Simulation summary

Q: What does r²SCAN+rVV10 give for the reaction MoF6 → MoF5* + F* at a full inhibitor layer of aniline (bound by aniline → C6H6N* + ½ H2; 2.0 per nm²) on bare W(110) slab (supercell area of 1.48 nm²) (remark: an unconfirmed saddle)?
A: The transition-state Mo–F distance (reacting atoms) is 2.62 angstrom and the transition-state F–W distance (reacting atoms) is 2.12 angstrom.